When HfV3Pb2C2 (P3m1) is calculated with PBEsol, the formation energy from the elements is -0.34 eV atom⁻¹.

We ran r2SCAN on CuAgAl2Te4 (P1) and found that its formation energy from the elements is -0.38 eV atom⁻¹.

When HfSnS2Se2 (C2/m) is calculated with vdW-DF3-opt2, the formation energy from the elements is -0.90 eV atom⁻¹.

We ran r2SCAN on Mg3In2Sn3 (Immm) and found that its formation energy from the elements is -0.05 eV atom⁻¹.

When BaCaGeS4 (P21/m) is calculated with LAK (remark: doubtful: it includes the strain energy of another functional's geometry), the formation energy from the elements is -1.68 eV atom⁻¹.

We ran SCAN on LuAgCuAl (F-43m) and found that its formation energy from the elements is -0.38 eV atom⁻¹.

When Zn6TeS5 (P31m) is calculated with LDA, the formation energy from the elements is -0.74 eV atom⁻¹.

When La3Li3Sb4 (I-43d) is calculated with PET-OMat-S (machine-learned potential), the formation energy from the elements is -0.88 eV atom⁻¹.

When MgHg4Zn2Te7 (Imm2) is calculated with r2SCAN, the formation energy from the elements is -0.41 eV atom⁻¹.

We ran PBEsol on Fe4Ir2GaGe (P-4m2) and found that its formation energy from the elements is -0.17 eV atom⁻¹.

When Ni2Co3Cu3Al2 (Pm) is calculated with MACE-MPA-0 (machine-learned potential), the formation energy from the elements is 0.04 eV atom⁻¹.

We ran BEEF-vdW on ordered PbMgS0.5Se1.5 (P4mm) and found that its formation energy from the elements is -0.88 eV atom⁻¹.

When HfZrIr2Co2In2 (P-4m2) is calculated with HSE06 (remark: doubtful: it includes the strain energy of another functional's geometry), the formation energy from the elements is -0.70 eV atom⁻¹.

We ran SevenNet-0 (machine-learned potential) on BiTiO3 (P63/mmc) and found that its formation energy from the elements is -2.04 eV atom⁻¹.

When TiTaRu2Si4 (P4mm) is calculated with LAK (remark: doubtful: it includes the strain energy of another functional's geometry), the formation energy from the elements is -0.31 eV atom⁻¹.

We ran optB88-vdW on NbZrSe2Te2 (C2/m) and found that its formation energy from the elements is -0.93 eV atom⁻¹.